DFT results

formula & system & theory & H-Cl distance (forming bond) [Å] & H-Cl Mayer bond order (forming bond) \\
\hline
transition state for the gas-phase protolysis reaction MoO$_2$(NH$_2$)Cl + NH$_3$ → MoO$_2$(NH$_2$)$_2$ + HCl & singlet pathway & ωB97X-D3(BJ) & 1.48 & 0.64 \\